First-principles data

Cd6RhO8 in Fm-3m | r2SCAN | unscreened plasma energy of free electrons 1.00 eV | sunlight absorbed by an opaque piece 83 % | daylight through a 10 nm film 80 % | mean interband ε2 from 800 to 2500 nm 0.97